First-principles data

Within HSE06, a neutral O interstitial in Ba4Ni (Fdd2) (30-atom cell) is found to have a density of states within about 0.4 eV of the Fermi energy of 0.759 states/eV per atom. Within HSEsol, HfZrSe6 (P-1) (remark: doubtful: it includes the strain energy of another functional's geometry) is found to have an excess enthalpy over a mechanical mixture of P21/m HfSe3 and P21/m ZrSe3 of -0.031 meV per atom. Substitutional S on the O site (S_O) (site 2 of 3) in monoclinic NbBaP2O8 (C2/m) (1/24 substitution) was studied in SCAN+rVV10 (remark: doubtful: it includes the strain energy of another functional's geometry), where its substitution energy equals 2.95 eV. Within PBEsol+DMFT, neutral antisite Se on the Co sublattice (Se_Co) in cubic MnCo3Se4 (manganese cobalt selenide) (P-43m) (32-atom simulation cell) is found to have a largest local d moment surviving at long times in the paramagnet of 3.596 μ_B and a largest instantaneous d-shell moment m_inst of 3.780 μ_B. Within r2SCAN, monoclinic Y4P4Te3Se (Cm) is found to have a density of states within about 0.4 eV of the Fermi energy of 0.252 states/eV per atom and an excess enthalpy over a mechanical mixture of P21/m YPSe and P21/m YPTe of 19.75 meV per atom. Within HSE06+D3(BJ), Ga7AlTe3Se5 (P3m1) is found to have a calculated maximum bandgap in the neighbourhood of the Fermi energy of 1.140 eV and a calculated E_gap (HOMO-LUMO) of 1.140 eV. triclinic La2BiO5 (lanthanum bismuth oxide) (P1) was studied in PBEsol0, where its calculated maximum bandgap in the neighbourhood of the Fermi energy equals 2.780 eV and its calculated E_gap (HOMO-LUMO) equals 2.780 eV. A freestanding sheet of orthorhombic MgSn7O8 (magnesium tin oxide) (Amm2) (1 layer thick) was studied in HSE06+D3(BJ), where its calculated electronic band gap equals 3.54 eV. Substitutional Nb on the Ti site (Nb_Ti) in orthorhombic HfTi2B4 (hafnium titanium boride) (Immm) (1/10 substitution) was studied in HSE06, where its substitution energy equals -0.13 eV. Within MACE-MPA-0+D3(BJ) (machine-learned potential), trigonal RbCdIrCl6 (rubidium cadmium iridium chloride) (P312) is found to have a volume of 29.5 Å^3/atom. The (10-10) surface of Cs2SrMnBr6 (P-3m1) (13.3 Å film) was studied in SOGGA, where its maximum site-projected spin moment equals 4.415 μ_B. Within HLE17, the tetragonal Ag2TeI4(100) surface (I4/m) (8.0 Å thick film) is found to have an E_vac − E_VBM of 7.51 eV. A sheet of CoSeS (P3m1) (2 layers) was studied in r2SCAN (remark: doubtful), where its WF equals 5.58 eV. Within LDA, the (110) surface of NbRu2Fe (P4/mmm) (11.0 Å film) is found to have a density of states within about 0.2 eV of the Fermi energy of 1.086 states/eV per atom, a spin polarization near EF of -12.44 % and a maximum site-projected spin moment of 2.860 μ_B. Substitutional Ti on the Hf site (Ti_Hf) in hexagonal Hf-Zr compound Hf2Zr7 (P-62m) (1/6 substitution) was studied in optPBE-vdW, where its substitution energy equals 0.05 eV. the orthorhombic V-Rh compound VRh5(010) surface (Cmmm) (22.5 Å thick film) was studied in r²SCAN+SOC (remark: doubtful: it includes the strain energy of another functional's geometry), where its surface formation energy equals 2.33 J/m2.